- Na2BaPbO4 in I-42m: r²SCAN shortest Pb–O distance 2.08 Å, shortest Na–O distance 2.27 Å, shortest Ba–O distance 2.73 Å
- Zr6CoPd2 in P-62m: r²SCAN B0 121 GPa
- Y2Al2Sn in P4/mbm: r²SCAN absorption cross section per unit volume of a small sphere in water from 400 to 700 nm 14 μm²/μm³, absorption cross section per unit volume of a small sphere in water from 700 to 1350 nm 4.6 μm²/μm³
- K3Tl2PaSe6 in C2/m: r2SCAN+rVV10 absorption cross section per unit volume of a small sphere in water from 400 to 700 nm 13 μm²/μm³, absorption cross section per unit volume of a small sphere in water from 700 to 1350 nm 6.2 μm²/μm³
- CaPdBi2 in Cmcm: r2SCAN+rVV10 ħω_p 4.27 eV, root-mean-square Fermi velocity 6.31 ×10⁵ m/s, ρ0 × λ 18.3 ×10⁻¹⁶ Ω m², lowest plasma frequency ωp 3.16 eV, max. plasma freq. 5.65 eV, best-axis ρλ 11.0 ×10⁻¹⁶ Ω m²
- Ba4Au3Ga in Pmm2: r²SCAN second-order elastic constant C11 41.2 GPa, second-order elastic constant C12 28.0 GPa, second-order elastic constant C13 22.1 GPa, second-order elastic constant C22 51.4 GPa, second-order elastic constant C23 21.2 GPa, second-order elastic constant C33 38.1 GPa
- TiRh2Zn in Fm-3m: r²SCAN Ti 3d PDOS per atom integrated over occupied states 2.8, normalized first moment of the occupied Ti 3d projected density of states about EF -2.89 eV, Rh 4d PDOS per atom integrated over occupied states 8.5, normalized first moment of the occupied Rh 4d projected density of states about EF -3.12 eV, Zn 3d PDOS per atom integrated over occupied states 10, normalized first moment of the occupied Zn 3d projected density of states about EF -7.31 eV
- cubic K2TeBr6 in Fm-3m: r2SCAN+SOC valence-band spin splitting 0.00 meV, coefficient α of the SOC-induced valence-band spin splitting 0.00 eV Å, spin splitting ΔCB 0.00 meV, conduction-band spin-splitting coefficient α 0.00 eV Å
- Bi3P in R3m: r2SCAN+rVV10 bandwidth of hyperbolic dispersion 0.00 eV, interband ε2 averaged over 800–2500 nm 62
- Sc4Bi2N in I4/mmm: r²SCAN ħω_p 2.74 eV, root-mean-square Fermi velocity 3.14 ×10⁵ m/s, ρ0 × λ 22.7 ×10⁻¹⁶ Ω m², lowest plasma frequency ωp 2.09 eV, max. plasma freq. 3.01 eV, best-axis ρλ 19.4 ×10⁻¹⁶ Ω m²
- SrAs2O4 in C2: r2SCAN+SOC r2SCAN band gap with spin-orbit coupling 4.21 eV
- BaCaAsH in P63mc: r2SCAN+rVV10 m*_DOS (electrons) 2.5 m_0, effective density of states at the conduction band edge at room temperature 9.9e+19 cm^-3, gap to the next-higher conduction band 0.47 eV, effective mass of holes 2.1 m_0, hole DOS effective mass 6.6 m_0, valence-band effective DOS at room temperature 4.3e+20 cm^-3